Calculated properties

A neutral missing platinum atom (VPt) (next to 6 Ag and 6 Pt) in Pt3Ag2 in R-3m (Pt-rich environment, 35 atoms per supercell) was studied in PET-OMat-S (machine-learned potential), where its defect formation enthalpy ΔH_f equals 1.56 eV.
Within DFT (PBEsol), neutral interstitial boron (B(i)) in Hf3Zr3In in P63/m (pure-element reservoirs, 28-atom supercell) is found to have a defect formation enthalpy ΔH_f of -0.83 eV.
Within PET-OMAD-S (machine-learned potential), a neutral H interstitial in Ba3PdSn3 in P-1 (28-atom cell, from the pure elements) is found to have a defect formation enthalpy ΔH_f of -0.32 eV.
A neutral Cu vacancy in LaAgCuZn3 in P-6m2 (36-atom cell, from the pure elements) was studied in r2SCAN+SOC (remark: doubtful: it includes the strain energy of another functional's geometry), where its defect formation enthalpy ΔH_f equals 0.69 eV.
A neutral missing tellurium atom (VTe) (site 2 of 2) in La6Ge2AsTe3 in P-1 (pure-element reservoirs, 36-atom supercell) was studied in r2SCAN meta-GGA, where its defect formation enthalpy ΔH_f equals 4.54 eV.
Within DFT (PBEsol), a neutral O vacancy (site 1 of 4) in TiSi3O8 in C2 (24-atom cell, from the pure elements) is found to have a defect formation enthalpy ΔH_f of 5.25 eV.
Within r2SCAN-L, a neutral missing nickel atom (VNi) (site 4 of 4) in Hf2Ni9Al in P4/mmm (pure-element reservoirs, 48-atom supercell) (remark: doubtful: it includes the strain energy of another functional's geometry) is found to have a defect formation enthalpy ΔH_f of 1.56 eV.
A neutral Ru vacancy in RuRhTe4 in P21/c (24-atom cell, from the pure elements) was studied in HSE06 hybrid DFT (remark: doubtful: it includes the strain energy of another functional's geometry), where its defect formation enthalpy ΔH_f equals 1.14 eV.